Q: What does DFT-LDA give for Sr2Ni2SiGe5 (Amm2) (remark: doubtful: it includes the strain energy of another functional's geometry)?
A: The mixing energy relative to SrNiSi3 and SrNiGe3 in the I4mm structure is 7.711 meV atom⁻¹.